Simulation summary

| compound | case | functional | remark | C_Q(¹⁷O) [MHz] | EFG asymmetry parameter η |
|---|---|---|---|---|---|
| a-InGaZnO4 cooled at a rate of 3 × 10¹² K/s | O atom (bonded to 2 In and 2 Zn; 3.53 Å from the defect) at an O vacancy (charge +2; the missing O was bonded to 1 In and 2 Ga; nearest metals Ga at 2.4 Å, Zn at 2.7 Å, Ga at 2.7 Å, In at 2.8 Å and Zn at 2.8 Å) | DFT-r2SCAN | such values missed their lab check; a learned potential made the glass | 2.14 | 0.86 |